DFT results

[r2SCAN-D4//rev-vdW-DF2] solid C4H14B2Cl6N2Si2 (SMILES C[Si](C)(Cl)[NH+]1[B-](Cl)(Cl)[NH+]([Si](C)(C)Cl)[B-]1(Cl)Cl), molecular crystal, space group 61 (Pbca), unit cell of 4 formula units (remark: the same calculation in rev-vdW-DF2 missed its lab check on differences between like compounds): electronic sublimation energy (no vibrational corrections) = 105.2 kJ/mol, ΔH_subl at T = 298 K = 101.5 kJ/mol, D4 contribution to ΔE_sub (static) = 64.7 kJ/mol
[rev-vdW-DF2] solid Lu(C12H22NO2)3 (C12H22NO2 has SMILES CCC(C=C([O-])C(C)(C)C)=NCCOC), molecular crystal, space group P21/c, Z = 4 in the primitive cell, hypothetical structure based on the Er analogue (remark: this method missed its lab check on differences between like compounds; this functional's sublimation energies depend on the pseudopotentials): electronic sublimation energy (no vibrational corrections) = 191.1 kJ/mol, enthalpy of sublimation at 298 K, estimated as the static sublimation energy minus 2RT = 186.1 kJ/mol, negative of the intermolecular contribution to the lattice energy (−U_inter) = 205.1 kJ/mol, energy change upon gas-phase geometry optimization of a molecule extracted from the crystal = -14.0 kJ/mol
[r2SCAN+rVV10//rev-vdW-DF2] solid Fe(C10H14N)2 (C10H14N has SMILES c1cc[c-](CN2CCCC2)c1), molecular crystal, space group Pbcn, 4 formula units per primitive cell (remark: the same calculation in rev-vdW-DF2 missed its lab check on differences between like compounds): electronic sublimation energy (no vibrational corrections) = 161.3 kJ/mol, enthalpy of sublimation at 298 K, estimated as the static sublimation energy minus 2RT = 156.3 kJ/mol
[PBE0-D4//rev-vdW-DF2] solid Cr(C14H16)(CO)3 (C14H16 has SMILES C=C(C)CC1=C(C)Cc2ccccc21), molecular crystal, space group P21/c, Z = 4 in the primitive cell (remark: the same calculation in rev-vdW-DF2 missed its lab check on differences between like compounds): electronic sublimation energy (no vibrational corrections) = 120.6 kJ/mol, enthalpy of sublimation at 298 K, estimated as the static sublimation energy minus 2RT = 115.6 kJ/mol, D4 contribution to ΔE_sub (static) = 110.1 kJ/mol
[rev-vdW-DF2] solid Ir(C12H15Si)(cod) (C12H15Si has SMILES C[Si](C)(C)[c-]1ccc2ccccc21), molecular crystal, space group Pbca, 8 formula units per primitive cell, hypothetical packing copied from the Co analogue (remark: this method missed its lab check on differences between like compounds; this functional's sublimation energies depend on the pseudopotentials): electronic sublimation energy (no vibrational corrections) = 129.5 kJ/mol, enthalpy of sublimation at 298 K, estimated as the static sublimation energy minus 2RT = 124.6 kJ/mol, negative of the intermolecular contribution to the lattice energy (−U_inter) = 131.0 kJ/mol, energy change upon gas-phase geometry optimization of a molecule extracted from the crystal = -1.4 kJ/mol
[rev-vdW-DF2] solid Hf(C12H24N3)2Cl2 (C12H24N3 has SMILES CC(C)N=C([N-]C(C)C)N1CCCCC1), molecular crystal, space group P-1, Z = 2 in the primitive cell, hypothetical structure based on the Ti analogue (remark: this method missed its lab check on differences between like compounds; this functional's sublimation energies depend on the pseudopotentials): electronic sublimation energy (no vibrational corrections) = 180.0 kJ/mol, enthalpy of sublimation at 298 K, estimated as the static sublimation energy minus 2RT = 175.0 kJ/mol, negative of the intermolecular contribution to the lattice energy (−U_inter) = 193.2 kJ/mol, energy change upon gas-phase geometry optimization of a molecule extracted from the crystal = -13.2 kJ/mol
[r2SCAN-D4//rev-vdW-DF2] solid Fe(C12H20P)2 (C12H20P has SMILES CCc1[p-]c(CC)c(CC)c1CC), molecular crystal, space group C2/c, Z = 4 in the primitive cell (remark: the same calculation in rev-vdW-DF2 missed its lab check on differences between like compounds): electronic sublimation energy (no vibrational corrections) = 131.1 kJ/mol, enthalpy of sublimation at 298 K, estimated as the static sublimation energy minus 2RT = 126.2 kJ/mol, D4 contribution to ΔE_sub (static) = 94.0 kJ/mol
[r2SCAN+rVV10//rev-vdW-DF2] solid Lu(diglyme)(hfac)3, molecular crystal, space group Pna21, 4 formula units per primitive cell, hypothetical packing copied from the Tb analogue (remark: the same calculation in rev-vdW-DF2 missed its lab check on differences between like compounds): electronic sublimation energy (no vibrational corrections) = 170.3 kJ/mol, enthalpy of sublimation at 298 K, estimated as the static sublimation energy minus 2RT = 165.3 kJ/mol
[r2SCAN+rVV10//rev-vdW-DF2] solid Au(C12H27P)(C6H9) (C12H27P has SMILES CC(C)(C)P(C(C)(C)C)C(C)(C)C, C6H9 has SMILES [C-]#CC(C)(C)C), Pna2_1 molecular solid, Z = 4 (remark: the same calculation in rev-vdW-DF2 missed its lab check on differences between like compounds): electronic sublimation energy (no vibrational corrections) = 150.2 kJ/mol, ΔH_subl at T = 298 K = 146.8 kJ/mol
[rev-vdW-DF2] solid La(thd)3(bipy), molecular crystal, space group P-1, Z = 2 in the primitive cell, hypothetical structure based on the Dy analogue (remark: this method missed its lab check on differences between like compounds; this functional's sublimation energies depend on the pseudopotentials): electronic sublimation energy (no vibrational corrections) = 216.4 kJ/mol, ΔH_subl at T = 298 K = 212.1 kJ/mol, negative of the intermolecular contribution to the lattice energy (−U_inter) = 234.3 kJ/mol, energy change upon gas-phase geometry optimization of a molecule extracted from the crystal = -17.9 kJ/mol
[r2SCAN+rVV10//rev-vdW-DF2] solid Tb(C5Me5)2(allyl), molecular crystal, space group I-4, 4 formula units per primitive cell (remark: the same calculation in rev-vdW-DF2 missed its lab check on differences between like compounds): electronic sublimation energy (no vibrational corrections) = 134.6 kJ/mol, enthalpy of sublimation at 298 K, estimated as the static sublimation energy minus 2RT = 129.6 kJ/mol
[PBE0-D4//rev-vdW-DF2] solid Os(C10H22N2)O2 (C10H22N2 has SMILES CC(C)(C)[N-]CC[N-]C(C)(C)C), molecular crystal, space group Pbcn, 4 formula units per primitive cell (remark: the same calculation in rev-vdW-DF2 missed its lab check on differences between like compounds): electronic sublimation energy (no vibrational corrections) = 105.7 kJ/mol, ΔH_subl at T = 298 K = 100.9 kJ/mol, D4 contribution to ΔE_sub (static) = 104.6 kJ/mol
[rev-vdW-DF2] solid Zr(C17H29)(C7H7) (C17H29 has SMILES CC(C)(C)c1cc(C(C)(C)C)[c-](C(C)(C)C)c1, C7H7 has SMILES C1=CC=C[CH-]C=C1), molecular crystal, space group P21/c, Z = 4 in the primitive cell (remark: this method missed its lab check on differences between like compounds; this functional's sublimation energies depend on the pseudopotentials): electronic sublimation energy (no vibrational corrections) = 133.1 kJ/mol, enthalpy of sublimation at 298 K, estimated as the static sublimation energy minus 2RT = 128.1 kJ/mol, negative of the intermolecular contribution to the lattice energy (−U_inter) = 137.8 kJ/mol, energy change upon gas-phase geometry optimization of a molecule extracted from the crystal = -4.7 kJ/mol